DFT results

the WSSe/MoSe$_{2}$ heterobilayer with AbA CbC stacking (top layer S-W-Se from the bottom up) (anion positions in capital letters, lowest plane first, strained to remove the lattice mismatch) was studied in optB86b-vdW (remark: not checked against measurements), where its energy of the valence band top measured from the vacuum level above equals -4.740 eV and its conduction band minimum relative to the top vacuum level equals -3.611 eV.
a bilayer of α-In2Se3-type Ga2S3 (fourfold side down) in AbBcA BaAcB stacking (site order: bottom to top, uppercase = anion) was studied in HSE06 on r2SCAN+rVV10 geometries (remark: not checked against measurements), where its VBM vs. upper vacuum level (at 0.31 of Γ→M) equals -7.507 eV, its layer-projected weight of the valence band maximum (VBM) on layer 1 from the bottom equals 0.00 %, its layer-projected weight of the valence band maximum (VBM) on layer 2 from the bottom equals 100 %, its CBM energy at the M point referenced to the top-surface vacuum level equals -6.382 eV, its contribution of layer 1 from the bottom to the conduction band minimum equals 99 % and its contribution of layer 2 from the bottom to the conduction band minimum equals 1 %.
Within HSE06 on r2SCAN+rVV10 geometries, a stack of α-In2Se3 (fourfold side down), α-In2Se3 (fourfold side down) and α-In2Se3 (fourfold side up) (bottom to top) in AbBcA CbBaC AcBbA stacking (site order: bottom to top, uppercase = anion) (remark: not checked against measurements) is found to have a VBM vs. upper vacuum level (at 0.30 of Γ→M) of -5.504 eV, a layer-projected weight of the valence band maximum (VBM) on layer 1 from the bottom of 0.00 %, a layer-projected weight of the valence band maximum (VBM) on layer 2 from the bottom of 50 %, a layer-projected weight of the valence band maximum (VBM) on layer 3 from the bottom of 50 %, an E$_{CBM}$(Γ) − E$_{vac}$ (top side) of -5.351 eV and a contribution of layer 1 from the bottom to the conduction band minimum of 93 %.
4L WSe$_{2}$ (AbA-CaC-BcB-CbC) (site order: bottom to top, uppercase = anion) was studied in r2SCAN+rVV10 (remark: not checked against measurements), where its valence band maximum at the Γ point with respect to the top-surface vacuum level equals -5.048 eV, its layer-projected weight of the valence band maximum (VBM) on layer 1 from the bottom equals 18 %, its layer-projected weight of the valence band maximum (VBM) on layer 2 from the bottom equals 48 %, its layer-projected weight of the valence band maximum (VBM) on layer 3 from the bottom equals 29 %, its layer-projected weight of the valence band maximum (VBM) on layer 4 from the bottom equals 5 % and its E$_{CBM}$(0.53 Γ→K) − E$_{vac}$ (top side) equals -3.783 eV.
Within rev-vdW-DF2, an anti-aligned PtS$_{2}$-on-H-MoTe$_{2}$ bilayer in the AbA BaC registry (anion positions in capital letters, lowest plane first, strained to remove the lattice mismatch) (remark: not checked against measurements) is found to have an energy of the valence band top measured from the vacuum level above of -5.458 eV and a conduction band minimum relative to the top vacuum level of -4.831 eV.
Within optB86b-vdW, parallel-stacked bilayer MoS$_{2}$ in AbA BcB registry (strain: -1% biaxial, stacking order: bottom → top, anions: uppercase) (remark: not checked against measurements) is found to have an energy of the valence band top measured from the vacuum level above of -5.787 eV and a conduction band minimum relative to the top vacuum level of -4.424 eV.
a 3-layer stack of H-MoTe2 in AbA BcB AbA stacking (site order: bottom to top, uppercase = anion) was studied in rev-vdW-DF2 with spin-orbit coupling (remark: not checked against measurements), where its VBM at K relative to the vacuum level above equals -4.897 eV, its layer-projected weight of the valence band maximum (VBM) on layer 1 from the bottom equals 2 %, its layer-projected weight of the valence band maximum (VBM) on layer 2 from the bottom equals 96 %, its layer-projected weight of the valence band maximum (VBM) on layer 3 from the bottom equals 2 %, its E$_{CBM}$(0.60 Γ→K) − E$_{vac}$ (top side) equals -4.058 eV and its contribution of layer 1 from the bottom to the conduction band minimum equals 30 %.
two-layer HfSe$_{2}$ with antiparallel alignment and atomic planes ordered AbC AcB from bottom to top (out-of-plane pressure of 8 GPa, stacking labeled bottom to top, anions in uppercase) was studied in optB86b-vdW (remark: not checked against measurements), where its energy of the valence band top measured from the vacuum level above equals -5.553 eV and its conduction band minimum relative to the top vacuum level equals -5.115 eV.
single-layer AlTe with a GaSe-type structure stacked on polar single-layer α-In$_{2}$Se$_{3}$ (1×1 on 1×1 cells, the polar layer strained to fit, the polar layer's dipole away from GaSe-type AlTe, which lies on its sixfold side) was studied in rev-vdW-DF2 with spin-orbit coupling (remark: not checked against measurements), where its VBM relative to the vacuum level above (at 0.27 of the way from Γ to K) equals -5.328 eV, its layer-projected weight of the valence band maximum (VBM) on layer 1 from the bottom equals 19 %, its layer-projected weight of the valence band maximum (VBM) on layer 2 from the bottom equals 81 %, its E$_{CBM}$(Γ) − E$_{vac}$ (top side) equals -5.120 eV, its contribution of layer 1 from the bottom to the conduction band minimum equals 72 % and its contribution of layer 2 from the bottom to the conduction band minimum equals 28 %.
the NbOI$_{2}$-type phase of monolayer NbOI$_{2}$ (at +2% strain along the metal-oxygen chain axis with the other axis held, relaxed from a polar start) was studied in LDA (remark: not checked against measurements), where its energy of the valence band top measured from the vacuum level above equals -5.417 eV and its conduction band minimum relative to the top vacuum level equals -4.651 eV.
Within rev-vdW-DF2, the AbC BaC structure of the antiparallel (AP) bilayer with SnS$_{2}$ above HfS$_{2}$ (anion positions in capital letters, lowest plane first, strained to remove the lattice mismatch) (remark: not checked against measurements) is found to have an energy of the valence band top measured from the vacuum level above of -6.633 eV and a conduction band minimum relative to the top vacuum level of -5.508 eV.
Within rev-vdW-DF2 with spin-orbit coupling, a 4-layer stack of InSe in AbbA BccB CaaC AbbA stacking (sites lettered from the bottom, anions in capitals) (remark: not checked against measurements) is found to have a VBM relative to the vacuum level above (at 0.15 of the way from Γ to K) of -5.609 eV, a layer-projected weight of the valence band maximum (VBM) on layer 1 from the bottom of 15 %, a layer-projected weight of the valence band maximum (VBM) on layer 2 from the bottom of 34 %, a layer-projected weight of the valence band maximum (VBM) on layer 3 from the bottom of 35 %, a layer-projected weight of the valence band maximum (VBM) on layer 4 from the bottom of 16 % and an E$_{CBM}$(Γ) − E$_{vac}$ (top side) of -5.033 eV.
a parallel bilayer of GaSe-type AlTe on InSe in AbbA BccB stacking (sites lettered from the bottom, anions in capitals, strained to a common lattice) was studied in optB86b-vdW (remark: not checked against measurements), where its energy of the valence band top measured from the vacuum level above equals -5.377 eV and its conduction band minimum relative to the top vacuum level equals -4.356 eV.
Within rev-vdW-DF2 with spin-orbit coupling, two-layer ZrSe$_{2}$ with antiparallel alignment and atomic planes ordered AbC AcB from bottom to top (out-of-plane pressure of 2 GPa, stacking labeled bottom to top, anions in uppercase) (remark: not checked against measurements) is found to have a valence band maximum at the Γ point with respect to the top-surface vacuum level of -5.495 eV, a layer-projected weight of the valence band maximum (VBM) on layer 1 from the bottom of 73 %, a layer-projected weight of the valence band maximum (VBM) on layer 2 from the bottom of 27 %, a CBM energy at the M point referenced to the top-surface vacuum level of -5.317 eV, a contribution of layer 1 from the bottom to the conduction band minimum of 5 % and a contribution of layer 2 from the bottom to the conduction band minimum of 95 %.
a WS$_{2}$/MoS$_{2}$/WS$_{2}$ sandwich structure in the AbA/BcB/CaC configuration (bottom/middle/top) (anion positions in capital letters, lowest plane first, strained to remove the lattice mismatch) was studied in HSE06 on r2SCAN+rVV10 geometries (remark: not checked against measurements), where its valence band maximum at the Γ point with respect to the top-surface vacuum level equals -5.767 eV, its layer-projected weight of the valence band maximum (VBM) on layer 1 from the bottom equals 18 %, its layer-projected weight of the valence band maximum (VBM) on layer 2 from the bottom equals 47 %, its layer-projected weight of the valence band maximum (VBM) on layer 3 from the bottom equals 35 %, its E$_{CBM}$ at K w.r.t. the vacuum above the top surface equals -4.262 eV and its contribution of layer 1 from the bottom to the conduction band minimum equals 0.00 %.
a bilayer of α-In2Se3-type Ga2Se3 (fourfold side up) on α-In2Se3-type Ga2Se3 (fourfold side down) in AbBcA BcAaB stacking (sites lettered from the bottom, anions in capitals) was studied in rev-vdW-DF2 (remark: not checked against measurements), where its energy of the valence band top measured from the vacuum level above equals -5.046 eV and its conduction band minimum relative to the top vacuum level equals -4.347 eV.